Calculated properties

With DFT-HSE06, we obtain for boron moving across linkage 25 (Si²⁺-O-Si⁴⁺, bond angle of 148 degrees) at the interface between Si(001) and SiO<sub>2</sub> (model A, system charge +1) a formation energy relative to the atom in crystalline Si and a host with the same charge of 0.67 eV.